Computed values

Calculations on ScRh5Al4 [P4/mmm] with r²SCAN yield an absorption cross section per particle volume (C_abs/V) for a small sphere immersed in water, 400 to 700 nm of 17 μm²/μm³ and an absorption cross section per particle volume (C_abs/V) for a small sphere immersed in water, 700 to 1350 nm of 6.4 μm²/μm³.

Calculations on CsZn2SbBr8 [R-3] with r2SCAN+rVV10 yield an energy above hull (E_hull) of 41 meV per atom, an energy of cohesion of 2.63 eV per atom, a density of 4.47 g/cm3 and a heat of formation with spin-orbit effects included of -1.057 eV per atom.